{"formula": "aluminum arsenide", "case": "pair made of tellurium at the arsenic position and carbon at the arsenic position, Cs geometry, charge q = 0", "xc": "PBEsol at r2SCAN's lattice", "remark": "further local modes may be missing", "mean distance from C to 4 Al neighbours (for the defect's C, 64-site cell, one k-point) [Å]": 2.016}